r2SCAN+rVV10 gives the reaction Mo(NMe2)4 → Mo(NMe2)3* + NMe2* (Mo(NMe2)4 = tetrakis(dimethylamido)molybdenum) at a full inhibitor layer of (dimethylamino)trimethylsilane (bound by SiMe3(NMe2) → SiC5H14N* + ½ H2; 2.0 per nm²), less one molecule per cell, on bare molybdenum(110) (1.54 nm² supercell) a net Bader charge of the reacting N atom at the TS of -1.14 e. LAK ΔSCF on r2SCAN geometries gives an O atom (neighbours Zn at 1.94 Å (which has 4 O), Zn at 1.97 Å (4 O), In at 2.16 Å (4 O), In at 2.16 Å (5 O); 2.74 Å from the defect) at an O vacancy holding two H (charge 0; as two H on metals; the missing O was bonded to 1 In, 1 Ga and 1 Zn; nearest metals Ga at 1.9 Å, Zn at 2.3 Å, In at 2.5 Å, Ga at 2.8 Å and Ga at 3.1 Å) in non-crystalline InGaZnO4 (remark: not checked against measurements; a learned potential made the glass; includes a lasting rearrangement of the glass) a ΔEB(O 1s) with respect to the pristine-film O average of -0.15 eV. PBEsol predicts that a single Mo adatom on α-cristobalite SiO2(101) with 2.4 OSiMe3 and 2.4 OH per nm² (unreacted on the surface) (remark: the same calculation in r2SCAN+rVV10 missed its lab check; an atom lies within the surface) has an adatom adsorption energy vs. free atom, sign chosen so that positive means bound of 0.25 eV. CCSD(T)//PBE0-D3(BJ) gives the gas-phase reaction SiH3OCH(CH2N(CH3)2)(CH3) → Hdmap + SiH2 (Hdmap: 1-dimethylamino-2-propanol) (remark: the same calculation in ωB97M-V missed its lab check on main-group barriers; the saddle lies below the separated products) an activation enthalpy at 298 K (one step) of 261.7 kJ mol⁻¹.